DFT results

Crystal & Symmetry & Theory & Volume-normalised absorption cross-section of a small spherical particle in water over 400–700 nm [μm²/μm³] & Volume-normalised absorption cross-section of a small spherical particle in water over 700–1350 nm [μm²/μm³] \\
\hline
Ag3Zn2Al3 & P-1 & r2SCAN meta-GGA & 11 & 2.0 \\
SrNi3As2 & C2/m & r2SCAN meta-GGA & 24 & 8.6 \\
LiRuO$_{2}$ & Pnnm & r2SCAN meta-GGA & 30 & 5.2 \\
RuIr$_{3}$Ga$_{4}$ & I4/mmm & r2SCAN meta-GGA & 15 & 8.0 \\
MgIn$_{2}$Ga & P4/mmm & r2SCAN meta-GGA & 4.2 & 0.90 \\
LaIrGe & P213 & r2SCAN meta-GGA & 15 & 4.2 \\
Mg$_{3}$ZrCu$_{8}$ & P3m1 & r2SCAN meta-GGA & 18 & 3.2 \\
NiZn$_{2}$Al$_{6}$ & P-62m & r2SCAN meta-GGA & 5.6 & 2.2 \\
La$_{3}$In & P6$_{3}$/mmc & r2SCAN meta-GGA & 15 & 4.0 \\
Ga$_{4}$SnBi & F-43m & r2SCAN meta-GGA & 2.8 & 0.82 \\
MgAu$_{2}$In & Fm-3m & r2SCAN meta-GGA & 7.9 & 2.3 \\
Ag5Au & Amm2 & r2SCAN meta-GGA & 45 & 0.81 \\
Sc$_{6}$P$_{3}$SeS$_{2}$ & C2/m & r2SCAN meta-GGA & 12 & 19 \\
AgMnS2 & P63/mmc & r2SCAN meta-GGA & 14 & 9.8 \\
Ba$_{2}$SnBr & C2/m & r2SCAN+rVV10 & 18 & 6.0 \\
NbPdSe$_{5}$ & Cmcm & r2SCAN+rVV10 & 18 & 5.1 \\
Sr$_{2}$PdCu$_{6}$Si & R-3m & r2SCAN meta-GGA & 26 & 5.5 \\
Ca3PdZn8 & R-3m & r2SCAN meta-GGA & 23 & 4.0 \\
Ba$_{3}$BiSb$_{2}$O$_{9}$ & P-3m1 & r2SCAN meta-GGA & 11 & 6.0 \\
ScRh6As4 & P-6m2 & r2SCAN meta-GGA & 12 & 4.6 \\
La$_{2}$IrSn$_{4}$ & Amm2 & r2SCAN meta-GGA & 14 & 6.4 \\
Sc2Rh5B4 & Fmmm & r2SCAN meta-GGA & 16 & 4.4 \\
BaIrAl$_{9}$ & P6$_{3}$/mmc & r2SCAN meta-GGA & 11 & 3.6 \\
AgGa$_{3}$Sn & P2$_{1}$/m & r2SCAN meta-GGA & 7.9 & 2.1 \\
CoIr & P-6m2 & r2SCAN meta-GGA & 8.7 & 2.8 \\
Sn$_{6}$SbSe$_{3}$S$_{2}$ & C2/m & r2SCAN+rVV10 & 9.5 & 3.2 \\
Ti$_{10}$RhSb$_{5}$ & I422 & r2SCAN meta-GGA & 16 & 5.8 \\
Hf$_{2}$Cu$_{3}$Ga & Fmmm & r2SCAN meta-GGA & 18 & 6.9 \\
ZrS & P4/nmm & r2SCAN meta-GGA & 26 & 4.5 \\
ordered Hf$_{0.5}$Zr$_{0.5}$Co & P4/mmm & r2SCAN meta-GGA & 10 & 7.7 \\
Sc4MgCu2Ag & R-3m & r2SCAN meta-GGA & 23 & 9.5 \\
NiRhSi$_{2}$ & P4mm & r2SCAN meta-GGA & 12 & 5.2 \\